According to r²SCAN molecular dynamics, one impact of a neutral 25 eV Ar atom on initially bare monoclinic HfO2(-111), after adding 10.7 HF per nm² (incidence along the normal, b = 1.08 Å to F at height 1.5 Å above the top and b = 1.79 Å to F at height 0.9 Å above the top, aimed 0.1 Å from the highest Hf atom, slab at 0 K, depths referenced to the host's highest atom, positive below, negative above) (remark: the total energy wasn't well conserved; one trajectory, not a mean) has an E_kin,slab(t = 44 fs) of 13.25 eV, an E_kin,slab(t = 57.5 fs) of 10.46 eV, an E_kin,slab(t = 71 fs) of 9.43 eV, an E_kin,slab(t = 83.6 fs) of 9.70 eV, an E_kin,slab(t = 124.1 fs) of 6.95 eV and an E_kin,slab(t = 490.3 fs) of 4.92 eV.
At the r²SCAN+rVV10 level, the band of the scissor of CH2 bonded to C and Si (one mode per cell) at the reacting site before the step O-H* + O-Si(nPr)Cl2* → (O)2Si(nPr)Cl* + HCl (earlier: Si(nPr)Cl3 binds at O-H and loses Cl as HCl) on amorphous SiO2 with 4.1 OH/nm² (1.5 nm² supercell) (remark: such values missed their lab check in r2SCAN+rVV10; one small patch, and a learned potential made the glass) shows an ω_harm of 1417 cm⁻¹ and a harmonic wavenumber ν̃ of the deuterated analogue (D instead of H) of 1048 cm⁻¹.